First-principles data

Task: estimate the r2SCAN shifted to the HSE06 gap + SOC result for ordered K0.5Na0.5I (R-3m, #166).
Answer: photon energy at which the direct absorption coefficient reaches 1 μm⁻¹ 4.55 eV, computed E_onset − E_g 0.03 eV, photon energy at which the direct absorption coefficient reaches 10 μm⁻¹ 5.64 eV, direct contribution to the absorption coefficient at 589 nm 0.00 per μm and limiting efficiency of a 0.5-micrometre-thick solar cell based on the direct absorption spectrum 0.0 %

Q: What does r2SCAN+rVV10 give for C11H9F3N2O3 (P-1, #2)?
A: The computed E_g is 2.63 eV.

Q: What does r²SCAN give for Ti2Te (I4/mmm, #139)?
A: The heat of formation is -0.45 eV/atom.

Q: What does r²SCAN give for CaTaNbIr2 (I-4m2, #119)?
A: The average net Bader charge per Ca atom is 1.41 e, the average net Bader charge per Ta atom is 1.24 e, the average net Bader charge per Nb atom is 1.21 e and the average net Bader charge per Ir atom is -1.93 e.

Task: estimate the r2SCAN+rVV10 result for C12H9Cl2CuN3S (Cc).
Answer: copper electric field gradient (V_zz) -8.34 ×10²¹ V/m², Cu quadrupolar asymmetry parameter η_Q 0.86, magnitude of the Cu quadrupole coupling constant 44.4 MHz, highest Cu NQR frequency 24.8 MHz, sulfur electric field gradient (V_zz) -28.4 ×10²¹ V/m² and S quadrupolar asymmetry parameter η_Q 0.84

Task: estimate the r2SCAN+rVV10 result for C25H30Ag2B2F8N10O2 (P1).
Answer: computed direct gap E_g^dir 1.95 eV

Task: estimate the r²SCAN result for Ir3Si7 (Im-3m, #229).
Answer: modulus of rigidity (G) 126 GPa, Young's modulus 315 GPa, Poisson's ratio 0.25, volumetric mass density 8.70 g cm⁻³, bulk modulus 206 GPa and universal elastic anisotropy index 0.02

Q: What does r2SCAN shifted to the HSE06 gap give for LiCmTiO4 (P4/nmm, #129)?
A: The refractive index in the long-wavelength limit is 2.10, the high-frequency dielectric constant is 4.41, the RI at 589 nm is 2.15, the long-wavelength refractive-index anisotropy is 0.024, the double refraction for 589 nm light is 0.017 and the Abbe number V_d is 29.

Q: What does r²SCAN give for Na2ZrS3 (C2/m, #12)?
A: The electron density-of-states effective mass is 0.90 mₑ, the effective density of states for electrons at room temperature is 2.1e+19 cm⁻³, the ΔE to next CB is 0.22 eV, the effective mass of a hole (m*_h) is 1.0 mₑ, the effective hole mass for density of states calculations is 1.6 mₑ and the 300 K effective density of valence-band states N_V is 5e+19 cm⁻³.

Q: What does r²SCAN give for Tl2SeOF4 (Cmcm)?
A: The E_g (r2SCAN, no SOC) is 3.80 eV.

Q: What does r²SCAN give for Sc8Ru2In (Imm2, #44)?
A: The absorptive part ε_2 of the interband dielectric function averaged from 800 to 2500 nm is 29.

Q: What does r²SCAN give for Ba2CaPd2 (Immm, #71) (remark: elastically unstable)?
A: The C11 is 53.2 GPa, the C12 is 25.9 GPa, the C13 is 22.8 GPa, the C22 is 52.9 GPa, the C23 is 7.4 GPa and the C33 is 29.3 GPa.

Q: What does r²SCAN give for NaGaWO5 (C2/c)?
A: The nearest-neighbour Ga–O distance is 1.82 Å, the nearest-neighbour W–O distance is 1.89 Å and the nearest-neighbour Na–O distance is 2.40 Å.

Q: What does r2SCAN+rVV10 shifted to the HSE06 gap give for C6H4N6 (P21/c, #14)?
A: The index of refraction at 34° to the a-axis for a wavelength of 589 nm is 1.79, the b-axis refractive index at 589 nm is 2.04 and the n at 589 nm along the indicatrix axis 26° from the crystallographic c axis is 2.21.

Q: What does r²SCAN give for Zr2FeCu (P4/mmm, #123)?
A: The Zr-4d N(E_F) per eV per Zr atom is 0.88, the Fe-3d N(E_F) per eV per Fe atom is 0.68 and the Cu-3d N(E_F) per eV per Cu atom is 0.19.

Task: estimate the r²SCAN result for Fe6AlSn (P4/mmm, #123).
Answer: computed band gap in the presence of spin-orbit coupling 0.00 eV

Q: What does r²SCAN give for Dy3O4Br (Cmcm)?
A: The electron m* (∥ a) is 0.33 mₑ, the electron m* (∥ c) is 0.45 mₑ and the electron m* (∥ b) is 0.56 mₑ.

Task: estimate the r²SCAN result for Ca2PtB10 (Pbam).
Answer: ħω_p 1.18 eV, Fermi velocity v_F (rms) 3.63 ×10⁵ m/s, electrical resistivity times electron MFP 135 ×10⁻¹⁶ Ω m², lowest Drude plasma frequency 0.79 eV, max. plasma freq. 1.47 eV and figure of merit ρλ along the optimal transport axis 92.0 ×10⁻¹⁶ Ω m²

Task: estimate the HSE06 result for Ba2ScTaS6 (R-3m).
Answer: computed E_g 0.89 eV

Q: What does r²SCAN give for YHf3Zr2N6 (C2/m, #12)?
A: The atomic volume is 12.2 Å3/atom.

Q: What does r2SCAN+rVV10 give for KBBr4 (Pmn21, #31)?
A: The n(K 3p) per atom summed over filled states is 6.0, the occupied K 3p band center relative to the valence band maximum is -12.20 eV, the n(B 2p) per atom summed over filled states is 2.2, the n(Br 4p) per atom summed over filled states is 5.3 and the occupied Br 4p band center relative to the valence band maximum is -1.61 eV.

Task: estimate the r²SCAN result for CuPtSbS2 (Cmc21, #36).
Answer: n(Cu 3d) per atom summed over filled states 9.7, copper 3d band centre (filled states only, Fermi level at zero) -2.23 eV, n(Pt 5d) per atom summed over filled states 8.7, platinum 5d band centre (filled states only, Fermi level at zero) -4.61 eV, n(Sb 5s) per atom summed over filled states 1.6 and antimony 5s band centre (filled states only, Fermi level at zero) -10.32 eV

Q: What does r²SCAN give for ZrCuAl5 (P4/mmm)?
A: The C11 is 168 GPa, the C12 is 36.0 GPa, the C13 is 94.7 GPa, the C33 is 159 GPa, the C44 is 55.5 GPa and the C66 is 63.0 GPa.

Task: estimate the r²SCAN result for MnPd5Ag2 (I4/mmm, #139).
Answer: R(450 nm) 59 %, R(550 nm) 58 %, R(633 nm) 63 % and R(650 nm) 64 %